Pd<sub>2</sub>Si (P-62m, no. 189), dissolved Fe, chemical potentials bounded by the elemental phases or spontaneous vacancy formation, competing compounds not considered; RPBE on r²SCAN geometries (remark: the same calculation in r2SCAN missed its lab check; this route is in doubt); equilibrium activation energy of diffusion by Pd vacancies, from its most stable site (Pd-rich) 3.51 eV; equilibrium activation energy of diffusion by Pd vacancies, from its most stable site (Si-rich) 1.26 eV